Simulation summary

| Formula | Symmetry | System | Theory | Remark | Result |
|---|---|---|---|---|---|
| (10-14) surface of MnCl2 | - | reaction Mn(acac)2* → Mn vacancy + Mn(acac)2(g) at a top Mn atom (originally bonded to 5 Cl), 1.58 nm² cell | r2SCAN+rVV10 | not checked against measurements | energy change on desorption of the etch product 2.40 eV |
| V_S–O_S vacancy–substitution complex, coplanar, in isolated monolayer 2H-MoS2 | - | - | dielectric-dependent range-separated hybrid r2SCAN | - | stable defect charge q (E_F = midgap) 0.00 e; most positive thermodynamically stable charge 1 e; lowest stable charge state -1 e |
| gas-phase dissociative ionization e⁻ + LaCp → La⁺ + Cp + 2 e⁻ | - | - | ωB97M-V//ωB97X-D3(BJ) | not checked against measurements; a ground state's spin is unsure; spin-contaminated; an atom's spin-orbit lowering may be too small | thermodynamic threshold (T = 0 K) 9.58 eV |
| silicon-rich hydrogenated amorphous silicon nitride (SiN:H) with 13% H (modelled as Si52N56H16) | - | reaction Si-H + HF → Si-F + H2 of one molecule with one Si-H bond, at one 1.49 Å bond picked for a low product, with the attacked Si bonded to 1 H and 3 N, and the leaving H to 1 Si, at the transition state | r2SCAN+rVV10 | the glass is a bond-switching model | imaginary frequency ν‡ with the rest of the glass network frozen 571 1/cm; distance of the departing hydrogen atom from the attacked silicon atom 1.78 Å; r(Si_attacked–F_molecule) 2.29 Å; internuclear distance r from the transferred H to the F of the attacking molecule 1.38 Å; d(H_leaving–H_transferred) 0.85 Å |
| gas-phase reaction Mo(PhEt)(CO)3 → Mo(PhEt)(CO)2 + CO | - | PhEt: ethylbenzene | a collision-limit estimate on ωB97M(2)//PBE0-D3(BJ) | not checked against measurements | log10(k∞,max/s⁻¹) at 200 °C -5.8; log10(k∞,max/s⁻¹) at 300 °C -1.6; log10(k∞,max/s⁻¹) at 400 °C 1.3 |
| gas-phase ion-pair formation e⁻ + IrCp(NH3) → IrCp⁻ + NH3⁺ + e⁻ | - | - | r2SCAN-D4//ωB97X-D3(BJ) | not checked against measurements | thermodynamic threshold (T = 0 K) 10.33 eV |
| reactant complex of the gas-phase reaction Ru(cyclo[CHCHCHCHN])(EtCp) + SiF(OSiH3)3 → Ru(EtCp)F + Si(OSiH3)3(cyclo[NCHCHCHCH]) | - | singlet; second reactant: a molecular model of a fluoride; surface modeled: silica | ωB97X-D3(BJ) | - | ΔS(298 K, 1 bar) relative to separated reactants -229.1 J/(mol K); Σq_Hirshfeld (atoms of reactant 1) 0.33 e |
| N_O in low-density a-InGaZnO4 (5.53 g/cm³) | - | at an O site originally bonded to In at 2.13 Å, In at 2.16 Å, In at 2.22 Å, In at 2.34 Å, Fermi level at the conduction band minimum, against ½N2 and ½O2 | HSE06 | a learned potential made the glass; not checked against measurements, and a related check on crystals missed; one site in one model | E_form, charge state +1 5.63 eV; E_form, charge state -1 3.76 eV |
| F⁻-induced Si-O bond rupture with NH4⁺ present in the SiF3-OSiH3 cluster model of SiO2 in aqueous media | - | 3 further explicit waters, etchant at 1 mol/L, its parts already together, associative path | ωB97M-V/SMD//B3LYP-D4 | this method missed its lab check | G(reactant complex) − G(separated reactants) at 25 °C 31.3 kJ/mol; G(first intermediate, adduct) − G(separated reactants) at 25 °C -29.5 kJ/mol; ΔG‡(TS2) with respect to the separated reactants for Si–O bond formation at 25 °C -13.7 kJ/mol; G_rel of intermediate 2 (adduct, 25 °C, reference: reactants at infinite separation) -27.7 kJ/mol; Gibbs free energy of TS3 (3 H transfers) relative to the separated reactants at 25 °C 6.9 kJ/mol; Gibbs energy of the third reaction intermediate (adduct) minus the summed Gibbs energies of the individual reactants at 25 °C -6.4 kJ/mol |
| a-SiO2 | - | reaction Si-O + H2O → Si-OH + H-O of one molecule with one Si-O bond, at one 1.65 Å bond picked for a low product, with the attacked Si bonded to 4 O, and the leaving O to 2 Si at an angle of 157° to the bond, at the transition state | r2SCAN+rVV10 | a learned potential made the glass | imaginary frequency ν‡ with the rest of the glass network frozen 401 1/cm; distance of the departing oxygen atom from the attacked silicon atom 2.10 Å; r(Si_attacked–O_molecule) 1.77 Å; internuclear distance r from the transferred H to the O of the attacking molecule 1.05 Å; distance between the leaving-group oxygen and the transferring hydrogen 1.45 Å |
| the gas-phase dissociative ionization e⁻ + SOF3 → SOF2 + F⁺ + 2 e⁻ | - | - | r2SCAN-D4//ωB97X-D3(BJ) | not checked against measurements | thermodynamic threshold (T = 0 K) 18.85 eV |
| tetragonal Cu2CaSi2 | I4/mmm | (111) top surface, current in that plane and perpendicular to [1-10], single crystal with fully diffuse surfaces | r2SCAN + a Boltzmann size-effect model | not checked against measurements; its bulk resistivity comes from a calculation that missed its lab check | electrical resistivity as a 5 nm thin film at 295 K 15.6 micro-ohm cm; electrical resistivity as a 10 nm thin film at 295 K 11.5 micro-ohm cm; electrical resistivity as a 20 nm thin film at 295 K 9.30 micro-ohm cm |
| beta-Ga2O3 | - | point defect Ni_Ga, on the Ga site with 6 O neighbours at a mean 2.00 Å, net spin 1 μB at charge 0 and 2 μB at charge -1 | r2SCAN | this method missed its lab check | charge-state transition level (0/-) referenced to the VBM 1.41 eV; charge-state transition level (0/-) under the CBM 1.61 eV |
| cubic RuSi | Pm-3m | in tension along [111], other stresses relaxed | r2SCAN | past the first instability in r2SCAN | volume change at 10% tensile strain 3.8 %; volume change at 12.5% tensile strain 4.9 %; volume change at 15% tensile strain 6.0 %; volume change at 17.5% tensile strain 7.0 %; volume change at 20% tensile strain 8.0 %; volume change at 22.5% tensile strain 9.0 % |
| O vacancy near the interface of HfO2/SiO2 on the Si(001) substrate | - | 1.1 Å into the amorphous HfO2 from interface 2, the first interface of SiO2 with HfO2, at a site bonded to 3 Hf | HSE06 | one site in one model; shallow levels aren't counted; a lower structure may be missing | stable charge state at the Si VBM 2 e; stable charge state at the Si CBM 0.00 e |
| a parallel bilayer of InSe sliding from AbbA BccB to AbbA CaaC stacking | - | at -2% biaxial strain, sites lettered from the bottom, anions in capitals | optB86b-vdW | not checked against measurements; sensitive to the choice of valence shells | shear domain wall energy (Frenkel-Kontorova model) 0.616 eV/nm; tensile domain-wall energy per unit length in the FK model 1.050 eV/nm; Frenkel–Kontorova width of a tensile-type domain wall 6.09 nm |